Computed values

| Compound | Space group | Method | Remark | Energy of mixing from TaNi and NbNi in the P4/nmm structure [meV/atom] |
|---|---|---|---|---|
| ordered Ta0.5Nb0.5Ni | Imma | LDA | doubtful: it includes the strain energy of another functional's geometry | 1.137 |